Computed values

Crystal & Space group & Case & Theory & V/N [Å³ per atom] \\
\hline
In2NP & R3m & - & LDA & 19.8 \\
CdIn4As4S & R3m & - & SevenNet-0 (machine-learned potential) & 29.0 \\
ZrTiGe$_{2}$ & P$\bar{6}$m2 & initial structure: P$\bar{6}$m2 & LDA & 17.9 \\
RuIr & P$\bar{6}$m2 & - & rev-vdW-DF2 & 13.9 \\